DFT results

amorphous ternary oxide containing indium and zinc in a mole ratio of 2 to 1, O atom (bonded to 4 In; 2.92 Å from the defect) at an O vacancy holding two H (charge +2; as one H on metal and a hydroxyl; the missing O was bonded to 2 In and 2 Zn; nearest metals Zn at 2.2 Å, In at 2.2 Å, Zn at 2.3 Å, In at 2.6 Å and In at 2.9 Å) by r²SCAN (remark: not checked against measurements; a learned potential made the glass; includes a lasting rearrangement of the glass; without the cell's charged background, about 0.2 eV higher per unit of positive charge; with the core hole its sign may differ) → O 1s BE shift (initial state only) vs. mean O BE of the defect-free film -0.07 eV, O 1s binding energy shift in the initial-state approximation, relative to the same atom without the defect -0.04 eV
amorphous In-Ga-Zn oxide (In:Ga:Zn = 3:1:1), O atom (bonded to 1 In and 2 Ga; 2.69 Å from the defect) at an O vacancy holding one H (charge +1; as H on metal; the missing O was bonded to 2 In, 1 Ga and 1 Zn; nearest metals Ga at 1.8 Å, Zn at 2.3 Å, In at 2.6 Å, In at 2.9 Å and In at 3.1 Å) by r²SCAN (remark: not checked against measurements; a learned potential made the glass; without the cell's charged background, about 0.2 eV higher per unit of positive charge; with the core hole its sign may differ) → O 1s BE shift (initial state only) vs. mean O BE of the defect-free film -0.07 eV, O 1s binding energy shift in the initial-state approximation, relative to the same atom without the defect 0.08 eV
amorphous indium gallium zinc oxide with an atomic ratio of In:Ga:Zn = 1:4:1, O atom (bonded to 3 Ga; 2.46 Å from the defect) at an O vacancy holding one H (charge -1; as H on metal; the missing O was bonded to 1 In and 3 Ga; nearest metals Ga at 1.8 Å, Ga at 2.0 Å, In at 2.5 Å, Ga at 2.5 Å and Ga at 3.1 Å) by r²SCAN (remark: not checked against measurements; a learned potential made the glass; metals trap two of the electrons, and in HSE06 such forms are almost never as stable as charge +1; without the cell's charged background, about 0.2 eV higher per unit of positive charge; with the core hole its sign may differ) → O 1s BE shift (initial state only) vs. mean O BE of the defect-free film -0.13 eV, O 1s binding energy shift in the initial-state approximation, relative to the same atom without the defect -0.03 eV
a-InGaZnO4 obtained at a quenching rate of 270 K ps⁻¹, O atom (bonded to 1 In and 2 Ga; 3.25 Å from the defect) at an O vacancy with one H 2.7 Å away (charge -1; as H on metal; the missing O was bonded to 1 In, 1 Ga and 1 Zn; the metals nearest to the vacant site are In at 1.3 Å, Ga at 1.6 Å, Zn at 2.7 Å, In at 3.1 Å and Ga at 3.4 Å) by r²SCAN (remark: not checked against measurements; a learned potential made the glass; metals trap two of the electrons, and in HSE06 such forms are almost never as stable as charge +1; without the cell's charged background, about 0.2 eV higher per unit of positive charge; with the core hole its sign may differ) → O 1s BE shift (initial state only) vs. mean O BE of the defect-free film -0.04 eV, O 1s binding energy shift in the initial-state approximation, relative to the same atom without the defect -0.04 eV
amorphous ternary oxide containing gallium and zinc in a mole ratio of 5 to 1, O atom (bonded to 2 Ga and 1 Zn; 1.62 Å from the defect) at interstitial H (charge +1; as a hydroxyl; nearest metals Ga at 2.4 Å, Ga at 2.4 Å, Ga at 2.6 Å, Zn at 2.7 Å and Zn at 3.1 Å) by r²SCAN (remark: not checked against measurements; a learned potential made the glass; without the cell's charged background, about 0.2 eV higher per unit of positive charge; with the core hole its sign may differ) → O 1s BE shift (initial state only) vs. mean O BE of the defect-free film -0.06 eV, O 1s binding energy shift in the initial-state approximation, relative to the same atom without the defect 0.58 eV
amorphous ternary oxide containing indium and zinc in a mole ratio of 1 to 2, O atom (bonded to 1 In and 3 Zn; 2.65 Å from the defect) at an O vacancy with one H 2.9 Å away (charge -1; as H on metal; the missing O was bonded to 4 Zn; the metals nearest to the vacant site are Zn at 1.5 Å, Zn at 1.6 Å, Zn at 1.8 Å, Zn at 2.3 Å and Zn at 3.2 Å) by r²SCAN (remark: not checked against measurements; a learned potential made the glass; it may ionize in a larger cell; metals trap two of the electrons, and in HSE06 such forms are almost never as stable as charge +1; without the cell's charged background, about 0.2 eV higher per unit of positive charge; with the core hole its sign may differ) → O 1s BE shift (initial state only) vs. mean O BE of the defect-free film -0.24 eV, O 1s binding energy shift in the initial-state approximation, relative to the same atom without the defect -0.12 eV
amorphous Ga-Zn oxide (Ga:Zn = 1:5), O atom (bonded to 1 Ga and 3 Zn; 3.26 Å from the defect) at interstitial H (charge -1; as H on metal; nearest metals Zn at 1.6 Å, Ga at 2.6 Å, Zn at 2.7 Å, Zn at 3.0 Å and Ga at 3.0 Å) by r²SCAN (remark: not checked against measurements; a learned potential made the glass; usually not the lowest form at this charge; includes a lasting rearrangement of the glass; without the cell's charged background, about 0.2 eV higher per unit of positive charge; with the core hole its sign may differ) → O 1s BE shift (initial state only) vs. mean O BE of the defect-free film 0.30 eV, O 1s binding energy shift in the initial-state approximation, relative to the same atom without the defect 0.16 eV
amorphous Ga2O3, O atom (bonded to 3 Ga; 2.78 Å from the defect) at an O vacancy (charge 0; the missing O was bonded to 3 Ga; nearest metals Ga at 1.4 Å, Ga at 1.8 Å, Ga at 2.2 Å, Ga at 2.8 Å and Ga at 3.0 Å) by r²SCAN (remark: not checked against measurements; a learned potential made the glass; with the core hole its sign may differ) → O 1s BE shift (initial state only) vs. mean O BE of the defect-free film 0.46 eV, O 1s binding energy shift in the initial-state approximation, relative to the same atom without the defect -0.14 eV
amorphous ternary oxide containing gallium and zinc in a mole ratio of 1 to 1, O atom (bonded to 1 Ga and 3 Zn; 3.20 Å from the defect) at an O vacancy (charge +2; the missing O was bonded to 3 Ga; nearest metals Ga at 1.8 Å, Ga at 1.8 Å, Ga at 2.3 Å, Zn at 3.3 Å and Zn at 3.4 Å) by r²SCAN (remark: not checked against measurements; a learned potential made the glass; includes a lasting rearrangement of the glass; without the cell's charged background, about 0.2 eV higher per unit of positive charge; with the core hole its sign may differ) → O 1s BE shift (initial state only) vs. mean O BE of the defect-free film 0.98 eV, O 1s binding energy shift in the initial-state approximation, relative to the same atom without the defect 0.44 eV
amorphous ternary oxide containing indium and gallium in a mole ratio of 3 to 1, O atom (bonded to 4 In; 3.13 Å from the defect) at an O vacancy holding two H (charge 0; as two H on metals; the missing O was bonded to 3 In and 1 Ga; nearest metals In at 2.1 Å, Ga at 2.2 Å, In at 2.3 Å, In at 2.4 Å and In at 3.3 Å) by r²SCAN (remark: not checked against measurements; a learned potential made the glass; with the core hole its sign may differ) → O 1s BE shift (initial state only) vs. mean O BE of the defect-free film -0.26 eV, O 1s binding energy shift in the initial-state approximation, relative to the same atom without the defect 0.03 eV
amorphous indium gallium zinc oxide with an atomic ratio of In:Ga:Zn = 3:2:1, O atom (bonded to 2 In, 1 Ga and 1 Zn; 3.97 Å from the defect) at interstitial H (charge -1; as a hydroxyl; nearest metals Ga at 2.5 Å, Ga at 2.6 Å, Ga at 2.6 Å, In at 2.8 Å and In at 2.8 Å) by r²SCAN (remark: not checked against measurements; a learned potential made the glass; it may ionize in a larger cell; metals trap two of the electrons, and in HSE06 such forms are almost never as stable as charge +1; includes a lasting rearrangement of the glass; without the cell's charged background, about 0.2 eV higher per unit of positive charge; with the core hole its sign may differ) → O 1s BE shift (initial state only) vs. mean O BE of the defect-free film 0.20 eV, O 1s binding energy shift in the initial-state approximation, relative to the same atom without the defect 0.22 eV
amorphous indium gallium zinc oxide with an atomic ratio of In:Ga:Zn = 1:3:6, O atom (bonded to 2 In and 2 Zn; 3.58 Å from the defect) at interstitial H (charge -1; as a hydroxyl; nearest metals Zn at 2.6 Å, Zn at 2.6 Å, Zn at 2.6 Å, Ga at 2.6 Å and Zn at 2.8 Å) by r²SCAN (remark: not checked against measurements; a learned potential made the glass; it may ionize in a larger cell; metals trap two of the electrons, and in HSE06 such forms are almost never as stable as charge +1; includes a lasting rearrangement of the glass; without the cell's charged background, about 0.2 eV higher per unit of positive charge; with the core hole its sign may differ) → O 1s BE shift (initial state only) vs. mean O BE of the defect-free film 0.14 eV, O 1s binding energy shift in the initial-state approximation, relative to the same atom without the defect -0.07 eV
amorphous ternary oxide containing indium and gallium in a mole ratio of 1 to 2, O atom (bonded to 2 In and 1 Ga; 2.94 Å from the defect) at an O vacancy (charge 0; the missing O was bonded to 1 In and 2 Ga; nearest metals Ga at 1.2 Å, In at 2.2 Å, Ga at 2.6 Å, Ga at 2.8 Å and Ga at 3.5 Å) by r²SCAN (remark: not checked against measurements; a learned potential made the glass; with the core hole its sign may differ) → O 1s BE shift (initial state only) vs. mean O BE of the defect-free film -0.60 eV, O 1s binding energy shift in the initial-state approximation, relative to the same atom without the defect 0.08 eV
amorphous indium gallium zinc oxide with an atomic ratio of In:Ga:Zn = 2:1:3, O atom (bonded to 1 In, 1 Ga and 2 Zn; 2.65 Å from the defect) at an O vacancy with one H 3.6 Å away (charge -1; as H on metal; the missing O was bonded to 1 In, 2 Ga and 1 Zn; the metals nearest to the vacant site are Ga at 1.3 Å, In at 1.7 Å, Zn at 2.7 Å, Ga at 3.1 Å and Zn at 3.3 Å) by r²SCAN (remark: not checked against measurements; a learned potential made the glass; metals trap two of the electrons, and in HSE06 such forms are almost never as stable as charge +1; without the cell's charged background, about 0.2 eV higher per unit of positive charge; with the core hole its sign may differ) → O 1s BE shift (initial state only) vs. mean O BE of the defect-free film 0.06 eV, O 1s binding energy shift in the initial-state approximation, relative to the same atom without the defect -0.24 eV
amorphous In-Ga-Zn oxide (In:Ga:Zn = 5:1:6), O atom (bonded to 1 In and 3 Zn; 2.93 Å from the defect) at an O vacancy with one H 2.7 Å away (charge -1; as H on metal; the missing O was bonded to 1 In, 1 Ga and 1 Zn; the metals nearest to the vacant site are Ga at 1.6 Å, Zn at 1.7 Å, In at 2.3 Å, Zn at 3.2 Å and Zn at 3.7 Å) by r²SCAN (remark: not checked against measurements; a learned potential made the glass; it may ionize in a larger cell; metals trap two of the electrons, and in HSE06 such forms are almost never as stable as charge +1; without the cell's charged background, about 0.2 eV higher per unit of positive charge; with the core hole its sign may differ) → O 1s BE shift (initial state only) vs. mean O BE of the defect-free film -0.09 eV, O 1s binding energy shift in the initial-state approximation, relative to the same atom without the defect -0.17 eV
amorphous ternary oxide containing indium and gallium in a mole ratio of 1 to 1, O atom (bonded to 2 In and 1 Ga; 2.83 Å from the defect) at an O vacancy holding two H (charge 0; as two H on metals; the missing O was bonded to 2 In and 2 Ga; nearest metals Ga at 2.2 Å, Ga at 2.2 Å, In at 2.3 Å, In at 2.8 Å and In at 3.4 Å) by r²SCAN (remark: not checked against measurements; a learned potential made the glass; with the core hole its sign may differ) → O 1s BE shift (initial state only) vs. mean O BE of the defect-free film -0.32 eV, O 1s binding energy shift in the initial-state approximation, relative to the same atom without the defect -0.12 eV
amorphous indium gallium zinc oxide with an atomic ratio of In:Ga:Zn = 2:3:1, O atom (bonded to 2 In and 1 Ga; 3.96 Å from the defect) at interstitial H (charge -1; as a hydroxyl; nearest metals Ga at 2.4 Å, Ga at 2.5 Å, In at 2.6 Å, Ga at 2.8 Å and In at 3.2 Å) by r²SCAN (remark: not checked against measurements; a learned potential made the glass; the structure isn't a minimum in HSE06; metals trap two of the electrons, and in HSE06 such forms are almost never as stable as charge +1; without the cell's charged background, about 0.2 eV higher per unit of positive charge; with the core hole its sign may differ) → O 1s BE shift (initial state only) vs. mean O BE of the defect-free film -0.82 eV, O 1s binding energy shift in the initial-state approximation, relative to the same atom without the defect -0.65 eV
amorphous ternary oxide containing gallium and zinc in a mole ratio of 1 to 2, O atom (bonded to 4 Zn; 3.76 Å from the defect) at interstitial H (charge -1; as H on metal; nearest metals Zn at 1.7 Å, Ga at 1.7 Å, Zn at 2.7 Å, Zn at 3.0 Å and Zn at 3.1 Å) by r²SCAN (remark: not checked against measurements; a learned potential made the glass; usually not the lowest form at this charge; without the cell's charged background, about 0.2 eV higher per unit of positive charge; with the core hole its sign may differ) → O 1s BE shift (initial state only) vs. mean O BE of the defect-free film 0.60 eV, O 1s binding energy shift in the initial-state approximation, relative to the same atom without the defect 0.25 eV
amorphous In-Ga oxide (In:Ga = 1:5), O atom (bonded to 1 In and 2 Ga; 3.97 Å from the defect) at interstitial H (charge +1; as a hydroxyl; nearest metals Ga at 2.4 Å, Ga at 2.5 Å, Ga at 2.6 Å, In at 2.8 Å and Ga at 2.8 Å) by r²SCAN (remark: not checked against measurements; a learned potential made the glass; without the cell's charged background, about 0.2 eV higher per unit of positive charge; with the core hole its sign may differ) → O 1s BE shift (initial state only) vs. mean O BE of the defect-free film -0.37 eV, O 1s binding energy shift in the initial-state approximation, relative to the same atom without the defect 0.25 eV
amorphous indium gallium zinc oxide with an atomic ratio of In:Ga:Zn = 3:1:2, O atom (neighbours In at 2.06 Å (which has 6 O), Zn at 2.12 Å (5 O), Zn at 2.17 Å (5 O), In at 2.19 Å (4 O); H at 2.17 Å; 2.17 Å from the defect) at an O vacancy with one H 2.3 Å away (charge -1; as H on metal; the missing O was bonded to 3 In and 1 Ga; the metals nearest to the vacant site are Ga at 1.8 Å, In at 2.1 Å, In at 2.3 Å, In at 2.7 Å and Zn at 3.0 Å) by r²SCAN (remark: not checked against measurements; a learned potential made the glass; the structure isn't a minimum in HSE06; it may ionize in a larger cell; metals trap two of the electrons, and in HSE06 such forms are almost never as stable as charge +1; without the cell's charged background, about 0.2 eV higher per unit of positive charge; with the core hole its sign may differ) → O 1s BE shift (initial state only) vs. mean O BE of the defect-free film -0.74 eV, O 1s binding energy shift in the initial-state approximation, relative to the same atom without the defect -0.96 eV
amorphous ternary oxide containing indium and zinc in a mole ratio of 1 to 5, O atom (bonded to 1 In and 3 Zn; 2.89 Å from the defect) at an O vacancy (charge +2; the missing O was bonded to 2 In and 2 Zn; nearest metals Zn at 2.0 Å, In at 2.4 Å, Zn at 2.6 Å, In at 2.9 Å and Zn at 3.3 Å) by r²SCAN (remark: not checked against measurements; a learned potential made the glass; without the cell's charged background, about 0.2 eV higher per unit of positive charge; with the core hole its sign may differ) → O 1s BE shift (initial state only) vs. mean O BE of the defect-free film 0.65 eV, O 1s binding energy shift in the initial-state approximation, relative to the same atom without the defect 0.08 eV
amorphous ternary oxide containing indium and gallium in a mole ratio of 2 to 1, O atom (bonded to 4 In; to 4 In and 1 Ga without the defect; 3.59 Å from the defect) at interstitial H (charge +1; as a hydroxyl; nearest metals In at 2.5 Å, In at 2.5 Å, In at 2.6 Å, In at 2.9 Å and Ga at 3.0 Å) by r²SCAN (remark: not checked against measurements; a learned potential made the glass; without the cell's charged background, about 0.2 eV higher per unit of positive charge; with the core hole its sign may differ) → O 1s BE shift (initial state only) vs. mean O BE of the defect-free film -0.41 eV, O 1s binding energy shift in the initial-state approximation, relative to the same atom without the defect 0.02 eV
amorphous In-Ga-Zn oxide (In:Ga:Zn = 1:2:1), O atom (bonded to 1 In, 1 Ga and 1 Zn; 2.81 Å from the defect) at an O vacancy holding one H (charge +1; as H on metal; the missing O was bonded to 2 Ga and 1 Zn; nearest metals Ga at 1.6 Å, Zn at 2.6 Å, Ga at 2.7 Å, Ga at 2.9 Å and Ga at 3.1 Å) by r²SCAN (remark: not checked against measurements; a learned potential made the glass; without the cell's charged background, about 0.2 eV higher per unit of positive charge; with the core hole its sign may differ) → O 1s BE shift (initial state only) vs. mean O BE of the defect-free film -0.24 eV, O 1s binding energy shift in the initial-state approximation, relative to the same atom without the defect 0.09 eV
amorphous Ga-Zn oxide (Ga:Zn = 2:1), O atom (bonded to 1 Ga and 3 Zn; 3.72 Å from the defect) at interstitial H (charge -1; as H on metal; nearest metals Ga at 1.6 Å, Zn at 1.8 Å, Ga at 3.0 Å, Ga at 3.1 Å and Ga at 3.2 Å) by r²SCAN (remark: not checked against measurements; a learned potential made the glass; usually not the lowest form at this charge; includes a lasting rearrangement of the glass; without the cell's charged background, about 0.2 eV higher per unit of positive charge; with the core hole its sign may differ) → O 1s BE shift (initial state only) vs. mean O BE of the defect-free film 0.22 eV, O 1s binding energy shift in the initial-state approximation, relative to the same atom without the defect -0.32 eV